Computed values

At the DFT-r2SCAN level, an In atom (with a share of the trapped electrons; neighbours O at 2.19, 2.19, 2.25 and 2.29 Å; nearest metal In at 2.85 Å; 1.97 Å from the defect) at an O vacancy holding one H (charge -1; as H on metal; the missing O was bonded to 2 In and 2 Zn; nearest metals In at 2.0 Å, Zn at 2.0 Å, In at 2.1 Å, Zn at 2.3 Å and Ga at 3.4 Å) in amorphous 2:1:2 indium-gallium-zinc oxide (remark: not checked against measurements; a learned potential made the glass; it may ionize in a larger cell; metals trap two of the electrons, and in HSE06 such forms are almost never as stable as charge +1; without the cell's charged background, about 0.2 eV higher per unit of positive charge; with the core hole its sign may differ) shows an initial-state In 1s core-level binding energy shift relative to the In average in the defect-free film of 0.21 eV and an initial-state ΔBE(In 1s) vs. the same atom without the defect of 0.28 eV. At the DFT-r2SCAN level, LiTaO3(10-11) surface (#161) (LiNbO3-type structure, 16.9 Å slab, with a stepped cut in a cell of 5.47 × 9.09 Å at 86°, on one of the slab's two faces, for the Li atom 0.71 Å below the outermost atom) (remark: may depend on the slab's thickness; the slab may have begun to change phase, so it may depend on the thickness) shows a Bader charge of 0.92 e and a d_min(Li-O) of 1.887 angstrom. According to DD-PBE0 on HSE06 geometries, Ag on the Si site in low quartz (SiO2) (charge +1, spin 1, about C1 symmetry, nucleus: Ag with 4 O at 1.89 to 2.23 Å, part of the defect, 2.23 Å from the atom with the most spin) (remark: transition-metal guests' couplings missed their lab check; a lower, rearranged state exists; may be spin-contaminated; the orbital term is left out, and may be large) has an isotropic hyperfine coupling constant of ¹⁰⁷Ag of 17.1 MHz and a silver-107 anisotropic hyperfine interaction parameter b (with A∥ = a + 2b) of 3.28 MHz. According to r2SCAN+rVV10, In on free-standing pristine 1L 1H-WSe2 under +6% biaxial strain (tensile) (where it lands) (remark: this method missed its lab check) has an absolute out-of-plane displacement from the sheet mid-plane of 3.73 angstrom. At the ωB97M-V/C-PCM//B3LYP-D4 level, the aqueous cleavage of the In-O bond of [In(OH)3-OSi(OH)3]⁻ (a cluster model of a silicate of In) by H2O2 (keeping its O-O bond) (3 further explicit waters, etchant at 1 mol/L, a path on which the metal first binds the new group) (remark: this method missed its lab check; includes the metal's uptake of water; the metal may hold too few waters; forms with a further bridge, which can be much lower, were left out) shows a Gibbs free energy of the reactant complex relative to the separated reactants at 25 °C of -21.8 kJ/mol, a ΔG_TS1 relative to the sum of the isolated reactants (In–O bond making, T = 25 °C) of -12.7 kJ/mol, a free energy of intermediate 1 (bond not yet cleaved, new ligand other than water bound to the metal) at 25 °C with respect to the separated reactants of -19.8 kJ/mol, a free energy at 25 °C of the second activated complex (2 hydrogen transfers) relative to the sum of the individual reactant free energies of 6.9 kJ/mol and a ΔG(IM2) relative to isolated reactants (bond unbroken, new metal-bound group other than H₂O, T = 25 °C) of -1.6 kJ/mol. According to transition-state theory on ωB97M-V//r2SCAN+rVV10, the reaction O-Co(C5H5)* + H2O → O-Co(OH)* + CpH (co-reactant's ligand exchange; following O-H* + CoCp2 → O-Co(C5H5)* + CpH; the grafted Co is bonded to two O of the surface) on monoclinic HfO2(-111) ALD starting surface with 2.3 terminal hydroxyls and 2.3 bridging hydroxyls (OH) per nm² (1.31 nm² cell) (remark: r2SCAN+rVV10 missed its lab check on barriers; a spin crossing wasn't calculated; the barrier may be largely the molecule's release from another site; the products lie above the transition state) has a log10 of the number of barrier crossings per second per free site from the gas at 1 Torr, 400 °C of 1.3, a log10 of the rate constant in s⁻¹ from the adsorbed state at 100 °C of -5.8, a log10 of the rate constant in s⁻¹ from the adsorbed state at 200 °C of -1.9, a log10 of the rate constant in s⁻¹ from the adsorbed state at 300 °C of 0.7 and a log10 of the rate constant in s⁻¹ from the adsorbed state at 400 °C of 2.5. At the DFT-r2SCAN level, a pair made of a missing Zr atom and P on the Si site in zircon-type ZrSiO4 (charge -1) (remark: such values missed their lab check, which had only other elements) shows a Zr 3d initial-state CLS (binding-energy scale, perfect-crystal reference) of one atom at a distance of 3.3 Å from the defect centre of -0.08 eV, a Zr 3d initial-state CLS (binding-energy scale, perfect-crystal reference) of one atom at a distance of 4.4 Å from the defect centre of -0.91 eV and a Zr 3d initial-state CLS (binding-energy scale, perfect-crystal reference) of one atom at a distance of 4.5 Å from the defect centre of -0.07 eV. According to HISS, a silicon vacancy near the interface of HfO2/SiO2 on the (001) surface of Si (1.7 Å into the Si from interface 1, the upper (001) face of Si against SiO2, at a site bonded to 4 Si) (remark: one site in one model; a nearby site is lower; a lower state of another sort isn't counted; the defect moves or rebonds away from this site; includes a wider rearrangement of the stack; the same calculation in HSE06 missed its lab check) has a (+2/+1) charge transition level above the Si VBM of 0.00 eV and a (+1/0) charge transition level above the Si VBM of 0.73 eV. According to DFT-r2SCAN, N at an interstitial site in HfZrO4 (#7) (net spin 0 μB at charge +1 and 1 μB at charge 0) (remark: from an extrapolated curve; such values missed their lab check) has a Franck–Condon relaxation energy in charge state 0 after a vertical transition from charge state +1 of 3.63 eV. According to DFT-r2SCAN, C substituting for Si at the metastable form of the coincidence interface of Si-terminated NiSi2(111) with O-terminated α-quartz SiO2(0001) (substituting for Si 2.1 Å from the interface plane, one solute atom per 0.88 nm², matched at 7:4 surface cells, rotated by 19.1°, SiO2 strained by 2.4% and 2.4%) (remark: not checked against measurements; an idealized interface, with no sites tried inside the SiO2; the partner has distorted; the clean interface may be only metastable) has a segregation energy from its most stable form, off the lattice sites beside an empty Si site, in bulk NiSi2 (negative if bound) of -0.84 eV. At the PBE0-D3(BJ) on r2SCAN+rVV10 geometries level, the reaction In-O + H2 → In-H + H-O of one molecule with one In-O bond in amorphous In2O3 (at one 2.11 Å bond picked for a low transition state, with the attacked In bonded to 5 O, and the leaving O to 4 In at angles of 105°, 109° and 121° to the bond) (remark: the same calculation in r2SCAN+rVV10 missed its lab check on reaction energies; a learned potential made the glass; other bonds change too; the search is unsure in glasses with a metal; reducing the cations instead may be far more favourable; the molecule falls apart with no barrier; the attacked bond doesn't fully break) shows a reaction energy ΔE referenced to the isolated molecule and the bare glass, negative if favorable of -0.40 eV. According to RPBE//r2SCAN+rVV10, the reaction Al* + F* + CH3OH(g) → Al(OCH3)* + HF(g) at a top Al atom (originally bonded to 3 F and 3 O) on fluorinated α-Al2O3(0001), with 10.2 F per nm² (in a rebuilt form of the surface, 1.37 nm² cell) (remark: not checked against measurements; the surface has many rebuilt forms, and lower ones may exist) has a ΔE_uptake of the ligand of -0.16 eV. At the LC-ωPBE-D3(BJ)/SMD//B3LYP-D4 level, the aqueous cleavage of the Sc-O bond of ScCl2(H2O)-OSc(OH)2(H2O) (a cluster model of Sc2O3) by H2O2 (keeping its O-O bond) (3 further explicit waters, etchant at 1 mol/L, a path on which the metal first binds the new group) (remark: this method missed its lab check; includes the metal's uptake of water; the metal may hold too few waters; forms with a further bridge, which can be much lower, were left out) shows a Gibbs free energy of the reactant complex relative to the separated reactants at 25 °C of -73.9 kJ/mol, a free energy of intermediate 1 (bond not yet cleaved, new ligand other than water bound to the metal) at 25 °C with respect to the separated reactants of -93.8 kJ/mol, a ΔG(IM2) relative to isolated reactants (bond unbroken, new metal-bound group other than H₂O, T = 25 °C) of -103.6 kJ/mol, a Gibbs energy of the third transition state relative to the separated reactants (Sc-O forms, Sc-O breaks and H transfer, 25 °C) of -53.7 kJ/mol and a G(product complex) − G(separated reactants) at 25 °C of -81.5 kJ/mol. At the PBEsol ΔSCF on r2SCAN geometries level, a pair made of a missing O atom and Cl on the O site in monoclinic ZrO2 (charge -1, on the O site with 3 Zr at 2.05 to 2.16 Å, atom: Cl with 5 Zr at 2.43 to 3.30 Å and 8 O at 2.71 to 3.08 Å, part of the defect) (remark: such values missed their lab check, which had only other elements) shows a Cl 2p core-level shift with respect to Cl_O in the +1 charge state of -0.50 eV. At the DD-r2SCAN level, N on the O site in anatase (TiO2) (net spin 1 μB at charge +6 and 0 μB at charge +5, in a metastable form at charge +5) (remark: it has rearranged away from the named sites; one charge is never the lowest (negative U); an unsure charge correction; the host also self-traps holes; such values missed their lab check) shows an Eem^vert (h⁺ capture, initial q = +5) of 0.17 eV and an optical ionization energy (vertical) for hole detrapping from charge +6 of 3.69 eV. According to r2SCAN-D4//ωB97X-D3(BJ), the reactant complex of the gas-phase ligand exchange NbCp(CO)4 + AlCl3 → NbCl(CO)4 + AlCpCl2 (singlet) (remark: not checked against measurements) has an enthalpy at 298 K with respect to the infinitely separated reactants of -73.4 kJ/mol. At the r2SCAN+rVV10 level, Zn_2 on clean InP(110) (lowest heaped or upright form) shows a shortest Zn-Zn distance in the cluster of 2.58 angstrom, a shortest interatomic distance to P in the surface of 2.46 angstrom, an overall charge state of the cluster from Bader charge analysis of 0.31 e, a cluster net spin magnetic moment from Hirshfeld analysis of 0.0 μ_B and an adhesion energy relative to the free cluster frozen in its supported geometry (positive = bound) of 1.52 eV. At the RPBE//r2SCAN+rVV10 level, the etch step (*Ge)2Ge(OH)2 + H2O(g) + NH3(g) → (*Ge)Ge(OH)3 + *GeH + NH3(g) (H2O breaking the Ge-Ge back bond, with NH3 as the proton's relay; once the site has reacted with 1 H2O) on Ge(100)-(2×1), with one H on each dimer atom (1.28 nm² cell) (remark: r2SCAN+rVV10 missed its lab check on barriers; a barrierless path may exist; a higher saddle may lie on the way; the saddle covers only a later part of the step; the saddle covers only part of the step) shows a reverse barrier from the adsorbed products of 1.09 eV. At the DFT-r2SCAN level, an O atom (bonded to 4 In; 3.99 Å from the defect) at an O vacancy holding one H (charge -1; as H on metal; the missing O was bonded to 2 In and 1 Ga; nearest metals Ga at 1.9 Å, In at 2.1 Å, In at 2.3 Å, In at 3.2 Å and Ga at 3.3 Å) in In-Ga-O in the amorphous phase (In:Ga at. ratio 2:1) (remark: such values missed their lab check; a learned potential made the glass; metals trap two of the electrons, and in HSE06 such forms are almost never as stable as charge +1) shows a NQCC C_Q for ¹⁷O of 2.88 MHz and an EFG asymmetry parameter η of 0.72. According to HSE06 on r2SCAN geometries, an In atom (bonded to 5 O; to 6 O without the defect; 2.52 Å from the defect) at an O vacancy (charge +2; the missing O was bonded to 1 In and 2 Ga; nearest metals Ga at 1.9 Å, Ga at 2.3 Å, In at 2.5 Å, In at 3.0 Å and Ga at 3.2 Å) in amorphous 2:3:1 indium-gallium-zinc oxide (remark: such values missed their lab check, which had only other elements; a learned potential made the glass) has a QCC C_Q for In-115 of 212 MHz. At the RPBE level, a single Al adatom on Ru(0001) under 1.5% of biaxial compression (remark: the same calculation in r2SCAN+rVV10 missed its lab check on metal adatoms) shows an adatom adsorption energy E_ads (gas-phase atom as zero, negative if bound) of -3.622 eV. According to RPBE, W self-diffusion along the Σ5 (001) twist grain boundary in bcc W (remark: the same calculation in r2SCAN missed its lab check) has a W vacancy migration energy along [310] of 0.82 eV, a W vacancy migration energy along [-130] of 0.82 eV, a self-interstitial migration barrier along [310] (W) of 0.53 eV and a self-interstitial migration barrier along [-130] (W) of 0.53 eV. At the PBE0-D3(BJ)//ωB97X-D3(BJ) level, the gas-phase reaction Si(CH3)2(OH)2 + H2O → Si(CH3)(OH)3 + CH4 (remark: the same calculation in ωB97M-V missed its lab check on activation energies) shows an activation enthalpy ΔH‡ at 298 K for the singlet pathway from isolated reactants of 155.5 kJ/mol. At the TASK level, V_O–N complex near the a-HfO2/a-SiO2 interface (5.5 Å into the amorphous HfO2 from interface 1) (remark: one site in one model; the passivant doesn't stay bonded at the defect; the defect moves or rebonds away from this site; includes a wider rearrangement of the stack; an unsure charge correction; the same calculation in HSE06 missed its lab check) shows an ε(+5/+4) − E_VBM, a-HfO2 of 1.19 eV.